DFT results

compound & case & functional & remark & ¹¹⁵In quadrupolar coupling constant C_Q [MHz] \\
\hline
underdense amorphous InGaZnO$_{4}$ of density 5.24 g/cm³ & In atom (bonded to 5 O; to 4 O without the defect; 3.43 Å from the defect) at an O vacancy (charge +2; the missing O was bonded to 3 In and 1 Zn; nearest metals In at 2.4 Å, In at 2.6 Å, Zn at 2.8 Å, In at 3.2 Å and Zn at 3.3 Å) & LAK on r2SCAN geometries & such values missed their lab check, which had only other elements; a learned potential made the glass; includes a lasting rearrangement of the glass; the sign means little, as η is near 1 & 228 \\